Simulation summary

Within optB88-vdW, ZrSiS [P4/nmm] (remark: the same as without the splitting, since it is a metal in optB88-vdW) is found to have a highest phonon at Γ with LO-TO splitting of 335 cm⁻¹.
In the lab, NiO (Fm-3m) shows a bulk modulus of 199 GPa (bunsenite, isothermal, XRD compression). rocksalt NiO was studied in r2SCAN+U, where its bulk modulus equals 213 GPa.
In experiments on MnFe2O4 (Fd-3m), the saturation moment per atom is 0.657 μB (spinel). jacobsite (MnFe2O4) was studied in r2SCANh, where its magnetic moment equals 0.71 μB/atom.
BaTi5O11 [P21/c, monoclinic] was studied in HSEsol, where its electronic permittivity equals 4.94.